Simulation summary

KPt3In5Ga(0001) surface (#164) / r²SCAN+rVV10 / work function φ 2.56 eV
In5Se (#12) / r²SCAN+rVV10 / Wulff shape elongation 1.06 / ECS flatness 1.13 / Wulff area ratio A_{hkl}/A_total for the dominant form 45 % / Wulff-averaged surface energy 0.47 J m⁻² / 5 nm particle formation energy -0.055 eV per atom / equilibrium crystal shape (ECS) sphericity Ψ 0.91
Mn2O(AsO4) (#58) / r²SCAN+U / bulk modulus B_0 84 GPa
Pb3O4 (#135), face: (0 0 1) / r2SCAN / contribution of {001} to the surface area of the equilibrium crystal shape (ECS) 0.0 %
Co6Ni5Te2 (#99) / r2SCAN / G-modulus 69 GPa / modulus of elasticity in tension 179 GPa
Ba2SrCu2Sc2O5Se2 (Cmmm) / r2SCAN / crystal density 5.76 g cm⁻³ / atomisation energy per atom 5.56 eV per atom
Cu4SiP11 (#81) / r2SCAN / G-modulus 50 GPa / modulus of elasticity in tension 130 GPa
Ba26ScO26N (#107) / r²SCAN0 / mean atomic volume 20.7 Å3/atom
CsSi (#88) / HSE06 / calculated smallest valence-to-conduction band separation at the same k-point 1.76 eV / calculated band gap with SOC 1.62 eV
K2MgHfS4 (I-42m) / HSE06 / calculated smallest valence-to-conduction band separation at the same k-point 3.91 eV
CdZnGa3As3Se2 (#5) / r²SCAN+rVV10 / mean atomic volume 23.6 Å3/atom
Mn4AuB4 (#71) / PBEsol / highest magnetic moment on any atom 1.57 μ_B / μ_0M_s 0.00 T / unsigned degree of spin polarisation at E_F 0.00 % / energy advantage of parallel spin alignment over the best alternative arrangement -9 meV per magnetic atom
Ta3Re2 (#139) / revTPSS / mean atomic volume 16.2 Å3/atom
Cd2Al4S7 (#35) / r²SCAN+rVV10 / G-modulus 25 GPa / modulus of elasticity in tension 63 GPa
Cs2Mn2ZnAlAs4 (#21) / r2SCAN / crystal density 4.78 g cm⁻³ / formation energy with respect to competing phases 2 meV per atom / atomisation energy per atom 3.07 eV per atom / D(E_F) 0.15 per eV per atom
YZrCu2As3 (#160) / r2SCAN / bulk modulus B_0 104 GPa
Na2Y2Cd3 (#139) / r²SCAN+rVV10 / G-modulus 13 GPa / modulus of elasticity in tension 32 GPa
HAsO3 (#2), scheme: MBD, parts: layers / HSE06+MBD (on r²SCAN+D4's structures) / exfoliation energy per unit area (HSE06+MBD) 43.6 meV/Å²
InB3O5 (#19) / HSE06 / mean atomic volume 13.2 Å3/atom
MgMn5O6 (P21) / r²SCANh / calculated band gap 1.85 eV
RbNaTiGeO5 (#67) / r2SCAN / bulk modulus B_0 83 GPa
NaYBe13Se15 (#188) / HSE06 / calculated band gap 1.33 eV
ordered Na0.5Li0.5La2CoO6 (#2) / r2SCAN / bulk modulus B_0 102 GPa
HfGe8Si3Se24(10-1) surface (#1) / r²SCAN+rVV10 (remark: may be polar) / surface energy γ 0.58 J m⁻²
Fe3Co2Si3 (#193), H interstitial defect (H_i) / r2SCAN / change in total cell magnetisation on addition of one hydrogen atom -0.59 μ_B / net magnetic moment reduction caused by one added H atom 0.59 μ_B
SrCaCdF6 (#129) / r2SCAN / calculated band gap 4.61 eV
SnV2I6(0001) surface (#164) / r²SCAN+rVV10 / ionization energy 5.33 eV
delafossite CuScO2 (#166) / r2SCAN / G-modulus 49 GPa / modulus of elasticity in tension 134 GPa
Li3Cu2Al5S10 (Pna21) / r2SCAN / optical dielectric constant calculated with r2SCAN 4.71
TlSc8Se3S9 (#164) / r2SCAN / Wulff-averaged surface energy 0.18 J m⁻² / Wulff area ratio A_{hkl}/A_total for the dominant form 74 % / ECS flatness 7.33 / Wulff shape elongation 1 / 5 nm particle formation energy -1.909 eV per atom
TiTe3 (#11) / r²SCAN+D4 / net magnetization 0.00 μB per atom
Ba3PbZrS6 (#167) / r2SCAN / bulk modulus B_0 50 GPa